Simulation summary

Calculations on gaseous SiH2(NEt2)⁻ (singlet, anion of: (diethylamido)dihydridosilicon) with ωB97X-D3(BJ) yield a zero-point energy of 4.174 eV.

With ωB97X-D3(BJ), we obtain for gaseous C2H2 (name: acetylene) a zero-point energy of 0.744 eV, an ω_min (harmonic) of 689 cm-1 and a highest vibrational frequency in the harmonic approximation of 3527 cm-1.

Calculations on gaseous Nb(O)H⁻ (quartet, anion of: hydridooxoniobium) with ωB97X-D3(BJ) (remark: a ground state's spin is unsure) yield a zero-point energy of 0.175 eV.

With ωB97X-D3(BJ), we obtain for gaseous Ru(EtCp)Me(CO)⁻ (doublet, anion of: carbonyl(ethylcyclopentadienyl)(methyl)ruthenium) a zero-point energy of 4.997 eV.

With ωB97X-D3(BJ), we obtain for gaseous SiMe(OMe)⁻ (doublet, anion of: methoxo(methyl)silicon) (remark: more diffuse functions might bind the anion more; the ion is at best metastable) a zero-point energy of 2.096 eV.

With ωB97X-D3(BJ), we obtain for gaseous ZrCl(NH2)3⁺ (doublet, cation of: triamidochlorozirconium) a zero-point energy of 2.048 eV.

Calculations on gaseous AlBr2I⁺ (doublet, cation of: dibromoiodoaluminium) with ωB97X-D3(BJ) yield a zero-point energy of 0.090 eV.

Calculations on gaseous B(NH3) (name: ammineboron) with ωB97X-D3(BJ) (remark: the neutral has a lower form) yield a zero-point energy of 1.024 eV, an ω_min (harmonic) of 424 cm-1 and a highest vibrational frequency in the harmonic approximation of 3549 cm-1.